{"compound": "BN (boron nitride)", "space_group": "#216", "system": "C–O defect pair (CB–ON), defect charge +1, electron spin 1/2, point symmetry close to C_3v", "method": "PBEsol on HSE06 geometries", "total spin population on the B atoms [electrons]": 0.17, "total spin population on the C atoms [electrons]": 0.61, "total spin population on the N atoms [electrons]": 0.12, "total spin population on the O atoms [electrons]": 0.09}